Calculated properties

1. Br6 In1 Y1 (C2, No. 5): LDA (remark: doubtful) hole mass (harmonic mean over directions) 1.312 m_e
2. In2AlGaS6 (P1): HSE06 (remark: doubtful) hole mass (harmonic mean over directions) 0.636 m_e
3. ordered In<sub>0.2</sub>Ga<sub>0.8</sub>P (R3m, No. 160): r2SCAN hole mass (harmonic mean over directions) 0.288 m_e
4. InGa4Al2P7 (R3m): PBEsol hole mass (harmonic mean over directions) 0.333 m_e, shear modulus (Hill average) 46.63 GPa, Young's modulus (Hill average) 117.6 GPa, elastic constant C11 151.7 GPa, elastic constant C12 50.25 GPa
5. MgAl2GeN4 (I-42m): HSE06 (remark: doubtful) hole mass (harmonic mean over directions) 0.720 m_e
6. ordered LiAlS<sub>0.5</sub>Se<sub>1.5</sub> (C2, No. 5): r2SCAN+D3(BJ)-ATM hole mass (harmonic mean over directions) 0.665 m_e
7. Mg1 O6 Sc2 Si1 (R-3, No. 148): SCAN+rVV10 (remark: doubtful) hole mass (harmonic mean over directions) 1.097 m_e
8. BeHg3S4 (P-43m): PBEsol hole mass (harmonic mean over directions) 0.870 m_e, shear modulus (Hill average) 22.97 GPa, Young's modulus (Hill average) 61.94 GPa, elastic constant C11 86.51 GPa, elastic constant C12 58.87 GPa
9. Ba1 Pb1 S2 (Pm, No. 6): r2SCAN hole mass (harmonic mean over directions) 0.497 m_e
10. FrRb2I2Br (Cm): HLE16 (remark: doubtful) hole mass (harmonic mean over directions) 4.165 m_e
11. ordered Cs<sub>0.5</sub>Rb<sub>0.25</sub>K<sub>0.25</sub>H (P4/mmm, No. 123): HSE06 hole mass (harmonic mean over directions) 0.725 m_e, shear modulus (Hill average) 7.99 GPa, Young's modulus (Hill average) 19.28 GPa, highest zone-centre vibration of the computed cell 595.0 cm⁻¹, Poisson's ratio (Hill average) 0.206, longitudinal speed of sound in a polycrystal 2.788 km/s
12. Cs2 Nb1 Rb1 Se3 Te1 (Cm, No. 8): HSE06 (remark: doubtful) hole mass (harmonic mean over directions) 2.840 m_e
13. Al1 S1 Sb1 Si1 (P3m1, No. 156): HSE06+D3(BJ) (remark: doubtful) hole mass (harmonic mean over directions) 0.221 m_e
14. Ca4 F5 H3 (P-43m, No. 215): MS2 hole mass (harmonic mean over directions) 2.101 m_e, energy of mixing from CaF2 and CaH2 in the Fm-3m structure 3.173 meV/atom
15. CuAu-ordered CuInS2 (P-4m2): r2SCAN+SOC (remark: doubtful: the gap is so narrow that the bands may be inverted) hole mass (harmonic mean over directions) 0.260 m_e; vs experiment: CuInS2 (roquesite, I-42d): hole mass 1.3 m_e (Hall effect)
16. Ca1 O8 Sn3 Sr1 (Cm, No. 8): PBEsol (remark: doubtful) hole mass (harmonic mean over directions) 4.708 m_e